Computed values

SiO2(101) (α-cristobalite, 4.9 single silanols/nm²), reaction O-SiHCl2* + H2 → O-SiH2Cl* + HCl (co-reactant's ligand exchange; following O-H* + SiHCl3 → O-SiHCl2* + HCl; the grafted Si is bonded to one O of the surface), 1.63 nm² cell by transition-state theory on HSE06-D3(BJ)//r²SCAN+rVV10 with a ωB97M-V cluster correction (remark: r2SCAN+rVV10 missed its lab check on barriers) → log10 reaction rate (s⁻¹ per free site, from the gas, 1 Torr, 100 °C) -25.6, log10 reaction rate (s⁻¹ per free site, from the gas, 1 Torr, 200 °C) -19.3, log10 reaction rate (s⁻¹ per free site, from the gas, 1 Torr, 300 °C) -15.2, log10 reaction rate (s⁻¹ per free site, from the gas, 1 Torr, 400 °C) -12.3